Calculated properties

Crystal, Space group, Case, Functional, Remark, Result, observed
BiAuAs, "P2_13, no. 198", -, HSE06 hybrid DFT, -, heat of formation 0.03 eV/atom, -
Ga2In2BAs5, "C2, no. 5", -, HSE06 hybrid DFT, -, computed band gap 0.65 eV, -
GaInAg2Pt4, "P4/mmm, no. 123", "biaxial ε∥ = +2%, (001) plane", r2SCAN meta-GGA, -, strain perpendicular to the (001) plane -2.618 %, -
B5P2AsSb2, "R3m, no. 160", "R3m ordering, 12% unlike pairs", DFT (PBEsol), doubtful: the gap is so narrow that the bands may be inverted, CBM effective mass 0.35 m_e, -
Cu2VGe, "I4/mmm, no. 139", +1% [110] uniaxial strain, SevenNet-0 (machine-learned potential), -, strain energy Es 0.781 meV/atom; applied uniaxial stress (σ > 0 for tension) 1.866 GPa, -
phosphorus, "Fmmm, no. 69", at a pressure of 3 GPa, r2SCAN+rVV10, -, computed band gap 0.00 eV, P (black phosphorus) at ambient pressure: band gap = 0.3 eV (layered)
MoHf2Se4Te2, "P-6m2, no. 187", -, HSE06 hybrid DFT, doubtful: it includes the strain energy of another functional's geometry, heat of formation -1.00 eV/atom, -
GaSb, Fm-3m, -, r2SCAN meta-GGA, -, mean atomic volume 23.7 A^3/atom, -